DFT results

[r2SCAN+rVV10] Ge19Se72S9 glass (remark: a learned potential made the glass): density = 4.000 g cm⁻³, Young's modulus = 12.4 GPa, average coordination number = 2.38, average bond length = 2.351 angstrom, formation energy per atom = -0.0936 eV/atom
[r2SCAN+rVV10] 31.9Ta2O5-51.9ZrO2-16.3La2O3 glass (mol%) (remark: a learned potential made the glass): density = 6.944 g cm⁻³, Young's modulus = 106 GPa, average number of nearest neighbors per cation = 6.47, average bond length = 2.175 angstrom, formation energy per atom = -3.44 eV/atom
[r²SCAN] amorphous Al54Si28B18 oxynitride with 19% N (remark: a learned potential made the glass): static dielectric constant ε0 = 6.73
[r²SCAN] 92HfO2-8MgO glass (mol%) (remark: a learned potential made the glass): static dielectric constant ε0 = 19.0
[r²SCAN] 48Ta2O5-14.6Al2O3-29.3ZrO2-8.1BaO glass (mol%) (remark: a learned potential made the glass): static dielectric constant ε0 = 17.5
[r²SCAN] 20.5In2O3-39.7SnO2-16.4Al2O3-23.3GeO2 glass (mol%) (remark: a learned potential made the glass): static dielectric constant ε0 = 11.7
[r²SCAN] 45.3HfO2-16.4Sc2O3-28.9ZrO2-9.4Al2O3 glass (mol%) (remark: a learned potential made the glass): static dielectric constant ε0 = 19.7
[r2SCAN with HSE06's shift] 35.4In2O3-18.5Ga2O3-30.8ZnO-15.4SnO2 glass (mol%) (remark: a learned potential made the glass): index of refraction (n) for 633 nm light = 2.055
[r2SCAN with HSE06's shift] amorphous Ge23Se50Te27 (remark: a learned potential made the glass; this method failed a lab check: Tauc gap, between like materials): calculated Tauc-plot optical bandgap = 1.21 eV
[r2SCAN with HSE06's shift] amorphous Hf35Zr32Si17Ba16 oxide (remark: a learned potential made the glass): calculated Tauc-plot optical bandgap = 5.57 eV, index of refraction (n) for 633 nm light = 1.938
[r2SCAN+rVV10] Ge34Se41Te25 glass (remark: a learned potential made the glass): density = 4.762 g cm⁻³, Young's modulus = 20.5 GPa, average coordination number = 2.70, average bond length = 2.492 angstrom, formation energy per atom = -0.0967 eV/atom
[r2SCAN with HSE06's shift] Si52N48 glass (ρ = 2.875 g/cm³) (remark: a learned potential made the glass; this method failed a lab check: refractive index): index of refraction (n) for 633 nm light = 2.539